* BaNpO2(PO4)·H2O [P21/c]: r²SCAN energy above the convex hull 0.0 meV per atom, E_coh per atom 5.49 eV atom⁻¹, calculated density 5.51 g cm⁻³, formation energy with SOC -2.635 eV atom⁻¹
* rhombohedral Ni3AuBi8 [#148]: r²SCAN CIE 1976 lightness 86, a* value -1, b* 0.00, C*ab 1